Calculated properties

We ran r2SCAN meta-GGA on PtRh6Ni2 in C2/m and found that its magnitude of ms(Ni) with SOC is 0.94 Bohr magnetons, its magnitude of ms(Rh) with SOC is 0.36 Bohr magnetons, its magnitude of ms(Pt) with SOC is 0.22 Bohr magnetons and its total ms (with SOC) is 4.05 μB per formula unit. We ran r²SCAN+U on CoMgTeO6 in P312 and found that its magnitude of ms(Co) with SOC is 0.94 Bohr magnetons. When UFrBr6 in R-3m is calculated with r²SCAN+U, the magnitude of ms(U) with SOC is 1.13 Bohr magnetons. When TaSrBa2O6 in C2/m is calculated with r2SCAN meta-GGA, the magnitude of ms(O) with SOC is 0.16 Bohr magnetons and the total ms (with SOC) is 1.00 μB per formula unit. When Rb4CmF10 in P-1 is calculated with r2SCAN meta-GGA, the magnitude of the Cm spin magnetic moment with spin-orbit coupling is 4.72 Bohr magnetons. When IrCoHf2 in P4/mmm is calculated with r2SCAN meta-GGA, the magnitude of ms(Co) with SOC is 1.67 Bohr magnetons, the magnitude of ms(Ir) with SOC is 0.16 Bohr magnetons and the total ms (with SOC) is 1.61 μB per formula unit. We ran r2SCAN meta-GGA on Cu2Pt3Cr in Cmmm and found that its magnitude of ms(Cr) with SOC is 2.88 Bohr magnetons. We ran r2SCAN meta-GGA on AuRh2Pu in P4/mmm and found that its magnitude of ms(Pu) with SOC is 3.98 Bohr magnetons, its magnitude of ms(Rh) with SOC is 0.27 Bohr magnetons and its total ms (with SOC) is 3.67 μB per formula unit. We ran r²SCAN+rVV10 on Bi6MnTe10 in R-3m and found that its magnitude of ms(Mn) with SOC is 4.48 Bohr magnetons and its total ms (with SOC) is 4.98 μB per formula unit. When AlGa2Ir2FeZr3 in Cm is calculated with r2SCAN meta-GGA, the magnitude of ms(Fe) with SOC is 2.23 Bohr magnetons and the total ms (with SOC) is 1.96 μB per formula unit. We ran r²SCAN+U on Os2NiSr3O9 in P-3m1 and found that its magnitude of ms(Ni) with SOC is 1.73 Bohr magnetons and its magnitude of ms(Os) with SOC is 1.13 Bohr magnetons. When RuTl2NaF6 in Fm-3m is calculated with r2SCAN meta-GGA, the magnitude of ms(Ru) with SOC is 0.63 Bohr magnetons.